Simulation summary

compound & space group & functional & result \\
\hline
BaGdO3 & Imma & r2SCAN & average gadolinium spin moment with its induced spin polarisation included 5.99 μB \\
Be$_{3}$MnTi$_{4}$ & P4/mmm & r2SCAN & enthalpy of formation -0.2 eV/atom \\
MnAgCl$_{4}$ & C2/c & HSE06 & calculated smallest direct band-gap energy E$_{g}$,dir 1.40 eV \\
Ba2In2Al & C2/m & r2SCAN & elastic stiffness constant C$_{44}$ 29.1 GPa; elastic stiffness constant C$_{55}$ 16.0 GPa; elastic stiffness constant C$_{66}$ 11.2 GPa; elastic stiffness constant C$_{15}$ -4.6 GPa; elastic stiffness constant C$_{25}$ 7.2 GPa; elastic stiffness constant C$_{35}$ -1.4 GPa \\
CsTcF6 & R-3m & r2SCAN & V$_{zz}$ at the Cs nucleus 4.00 ×10²¹ V/m²; asymmetry parameter of the electric field gradient at Cs 0.08; Cs quadrupolar coupling magnitude 0.332 MHz; highest NQR transition frequency for Cs 0.071 MHz; V$_{zz}$ at the Tc nucleus 19.3 ×10²¹ V/m²; asymmetry parameter of the electric field gradient at Tc 0.27 \\
Mg2NiRuAs2 & Ibam & r2SCAN & interband imaginary permittivity ε″ at 0.5 eV 38; interband imaginary permittivity ε″ at 0.75 eV 24; interband imaginary permittivity ε″ at 1 eV 21; interband imaginary permittivity ε″ at 1.25 eV 21; interband imaginary permittivity ε″ at 1.5 eV 11; interband imaginary permittivity ε″ at 2 eV 9.0 \\
TlNpO3 & P4/mbm & r2SCAN & d$_{NN}$(Np–O) 2.00 Å; d$_{NN}$(Tl–O) 3.07 Å \\
Mg4W2O9 & C2/c & r²SCAN+U & elastic stiffness constant C$_{46}$ -8.6 GPa \\
C8H8O2 & P-1 & r²SCAN+rVV10 & elastic stiffness constant C$_{45}$ -10.1 GPa; elastic stiffness constant C$_{46}$ 5.8 GPa; elastic stiffness constant C$_{56}$ -2.5 GPa \\
CsMoO2(PO4) & Fddd & r2SCAN & enthalpy of formation -2.3 eV/atom \\
La3SbTe2 & Immm & r²SCAN+rVV10 & enthalpy of formation -1.8 eV/atom \\
Sc$_{4}$Te$_{3}$Se & Cmmm & r2SCAN & d$_{NN}$(Sc–Se) 2.67 Å; d$_{NN}$(Sc–Te) 2.90 Å \\
Nb$_{2}$InS$_{4}$ & Imm2 & r2SCAN & g(E$_{F}$) 0.36 per eV per atom \\
Al$_{5}$CuRh$_{4}$ & P4/mmm & r2SCAN & bare Drude plasma energy 4.57 eV; energy of the lowest plasmon mode 19.74 eV; −Re(ε)/Im(ε) at a wavelength of 633 nm 0.29; α$_{s}$ (opaque sample) 42 %; visible light transmittance of a 10 nm film 30 %; hyperbolic window width 0.00 eV \\
AuBaSeF & Cmme & r2SCAN & average Bader volume of Ba 24.8 Å3; average Bader volume of Au 24.8 Å3; average Bader volume of Se 30.0 Å3; average Bader volume of F 15.0 Å3 \\
C$_{14}$H$_{8}$Mn$_{2}$N$_{12}$W & P$\bar{1}$ & r²SCAN+rVV10 & shear modulus G 11.2 GPa; E 28.6 GPa; Poisson's ratio ν 0.27; ρ$_{calc}$ 2.22 g cm⁻³; B 19.9 GPa; elastic anisotropy (universal index) 1.7 \\
OsZr$_{2}$Si$_{2}$ & P4/mbm & r2SCAN & 400–700 nm absorption cross section per volume of a sphere in water in the small-particle limit 11 μm²/μm³; 700–1350 nm absorption cross section per volume of a sphere in water in the small-particle limit 3.2 μm²/μm³ \\
Au$_{3}$Mn & I4/mmm & r2SCAN & shear modulus G 30.4 GPa; E 85.1 GPa; Poisson's ratio ν 0.40; ρ$_{calc}$ 15.8 g cm⁻³; B 139 GPa; elastic anisotropy (universal index) 1.0 \\
Ag6Zn2Ga & C2/c & r2SCAN & number of electrons in occupied 4d states per Ag atom 9.8; band center ε_4d − E$_{F}$ of occupied Ag states -5.20 eV; number of electrons in occupied 3d states per Zn atom 10; band center ε_3d − E$_{F}$ of occupied Zn states -7.78 eV; number of electrons in occupied 4s states per Ga atom 1.5; band center ε_4s − E$_{F}$ of occupied Ga states -6.31 eV \\
Ga$_{16}$Ru$_{7}$Sc$_{6}$ & Fm$\bar{3}$m & r2SCAN & number of electrons in occupied 4p states per Ga atom 2.1; band center ε_4p − E$_{F}$ of occupied Ga states -3.50 eV \\
AlAsSe3 & C2/m & HSE06 & calculated smallest direct band-gap energy E$_{g}$,dir 1.51 eV; calculated band gap with SOC 1.51 eV \\
TlCr2Br6 & P-31m & r²SCAN+U+rVV10 & mean net atomic charge of Tl from Bader analysis 0.72 e; mean net atomic charge of Cr from Bader analysis 1.40 e; mean net atomic charge of Br from Bader analysis -0.59 e \\
Pt$_{2}$Se$_{3}$S & P$\bar{3}$m1 & r²SCAN+rVV10 & bulk/shear modulus ratio 1.50; longitudinal speed of sound 3.16 km/s; sound velocity v$_{T}$ (shear mode) 1.88 km/s; Debye sound velocity v$_{D}$ 2.08 km/s; Debye temperature T$_{D}$ 225 K; minimal lattice thermal conductivity (k$_{min}$) 0.51 W/mK \\
Zn$_{4}$Au$_{3}$AgCa$_{2}$ & P$\bar{4}$m2 & r2SCAN & V/N 20 Å³/atom \\